- rutile TiO2 (space group P42/mnm), Au on Ti's site: r2SCAN meta-GGA distance from the Au atom to its nearest neighbour, O (charge -2) 2.08 Å, displacement of the Au atom from the lattice site (charge -2) 0.00 Å, distance from the Au atom to its nearest neighbour, O (charge -3) 2.12 Å, displacement of the Au atom from the lattice site (charge -3) 0.01 Å
- ordered Hf₀.₅Zr₀.₅O₂ (space group P2₁, no. 4), Au_Zr, alloy with an ordered atomic arrangement: HSE06 hybrid DFT distance from the Au atom to its nearest neighbour, O (charge +1) 1.97 Å, displacement of the Au atom from the lattice site (charge +1) 0.35 Å, distance from the Au atom to its nearest neighbour, O (charge 0) 1.99 Å, displacement of the Au atom from the lattice site (charge 0) 0.31 Å, distance from the Au atom to its nearest neighbour, O (charge -1) 1.98 Å, displacement of the Au atom from the lattice site (charge -1) 0.27 Å
- indium gallium zinc oxide (space group R3m, no. 160), Au_In: r2SCAN meta-GGA distance from the Au atom to its nearest neighbour, O (charge +2) 2.03 Å, displacement of the Au atom from the lattice site (charge +2) 0.00 Å, distance from the Au atom to its nearest neighbour, O (charge +1) 2.05 Å, displacement of the Au atom from the lattice site (charge +1) 0.01 Å, distance from the Au atom to its nearest neighbour, O (charge 0) 2.06 Å, displacement of the Au atom from the lattice site (charge 0) 0.02 Å
- polar orthorhombic zirconia, Auᵢ: HSE06 hybrid DFT (remark: this charge state isn't settled) distance from the Au atom to its nearest neighbour, O (charge -3) 2.40 Å